| compound | space group | system | theory | remark | result |
|---|---|---|---|---|---|
| SnCSiO6 | P2 | - | HSE06@PBE | - | calculated smallest direct gap 4.768 eV |
| ordered In0.4Al0.6P | Imm2 | -2% equibiaxial strain in (100) | HSE06@PBE | - | calculated smallest direct gap 1.899 eV |
| TiCoSi4 | F222 | at a pressure of 20 GPa | rev-vdW-DF2 | - | mean density of states in a window of roughly ±0.2 eV centred on EF 0.643 states/eV per atom |
| cubic perovskite ScLaO3 | Pm-3m | on the lattice of ScInO3 | GGA-PBEsol | - | isotropic shear modulus μ (Hill approximation) 99.72 GPa; aggregate Young's modulus Y (VRH) 252.9 GPa; C11 375.9 GPa; C12 84.38 GPa; C44 77.02 GPa |
| MgCdZnO3 | P3m1 | +4.5% axial strain in the [0001] direction | r²SCAN | - | calculated smallest direct gap 0.747 eV |
| cubic strontium difluoride | - | - | revPBE | doubtful | hole effective mass mh* harmonically averaged over directions 2.432 m_e |
| CoCr3O7 | R-3 | - | PBE+U | - | mean atomic volume 11.4 Å³ per atom |
| Bi4Se3Te3 | - | sheet | revPBE+D3(BJ) | - | calculated smallest direct gap 1.397 eV |
| NaYBi | I4/mmm | -4.5% equibiaxial strain in (001) | GGA-PBE | - | unit-cell edge length a 4.287 Å; c 17.94 Å; mass per unit volume 6.466 g cm⁻³; nearest-neighbor distance averaged over all atoms 3.096 Å; shortest Bi–X distance (X in the first shell) 3.128 Å; maximum distance from Bi to its first-shell neighbors 3.300 Å |
| KCuVN2 | P-4m2 | -2% axial strain in the [110] direction | SevenNet-0 (machine-learned potential) | - | E_strain 2.666 meV per atom; applied uniaxial stress (σ > 0 for tension) -2.844 GPa |
| lead(II) titanate | Pm-3m | lattice parameters set to PbZrO3 values | optB88-vdW | - | calculated smallest direct gap 1.752 eV |
| bismuth sulphide | - | freestanding sheet | LDA | - | calculated energy band gap 1.39 eV |
| CaMn2PAs | P3m1 | - | GGA-PBE | doubtful | mean density of states in a window of roughly ±0.2 eV centred on EF 0.303 states/eV per atom |
| Ga5P2As2Sb | R3m | - | GFN1-xTB (tight binding) | - | bulk modulus K 61 GPa |
| Pt4GeSi | C2/m | at 6 GPa | GGA-PBEsol | - | mean density of states in a window of roughly ±0.2 eV centred on EF 0.247 states/eV per atom |
| PdCuNiSn | F-43m | at a pressure of 2.5 GPa | GGA-PBE | - | mean atomic volume 14.6 Å³ per atom |